First-principles data

DFT (r2SCAN) run on orthorhombic KCu2F6 (Ima2) finished: net magnetic moment = 0.00 μB/atom
DFT (PBE) run on ZrAl3-type MnPd3 finished: net magnetic moment = 0.00 μB/atom